Calculations on SnLiCsO$_{3}$ in P2$_{1}$/m, monoclinic with r2SCAN yield an energy separation ΔE to the next valence band of 0.08 eV.
Calculations on Pb$_{9}$As$_{4}$S$_{15}$ in R3m, rhombohedral with r2SCAN+rVV10 yield an energy separation ΔE to the next valence band of 0.00 eV.